Simulation summary

compound  symmetry  system  functional  DOS within ~0.2 eV of EF [states/eV per atom]  unscreened plasma energy averaged over polarisation directions [eV]  directionally averaged resistivity–mean free path product [10⁻¹⁶ Ω m²]
HfZn2  Fd-3m  fixed HfW2 cell  GGA-PBEsol  1.179  3.958  9.282